* LiFe2Pd3Al6 in P-3m1: DFT-r2SCAN heat of formation -0.57 eV atom⁻¹
* trigonal Be6AsP3 in P-3m1: DFT-HSE06 calculated direct band gap 2.59 eV
* Ti3Cr3GeSiSb in P-6: DFT-r2SCAN crystallographic density Dx 6.13 g cm⁻³, atomisation energy per atom 4.39 eV atom⁻¹, total density of states (TDOS) at EF 0.346 per eV per atom
* monoclinic Sn2CaBaSb4 in Cm: DFT-r2SCAN heat of formation -0.59 eV atom⁻¹